At the LDA level, Heusler TiFe2Sn shows a Fermi-surface average of v_F of 1.940 10⁵ m/s.

At the PET-OMat-S (machine-learned potential) level, monoclinic Zn2Hg2S2TeSe (space group No. 6) shows a ΔE_f of -0.38 eV atom⁻¹.

At the PET-OMAD-S (machine-learned potential) level, hexagonal AlNbC2 (space group No. 186) shows a bulk modulus B of 152 GPa.

According to r2SCAN+rVV10, C3Si5 (space group Cm) has a calculated band-gap energy of 0.00 eV.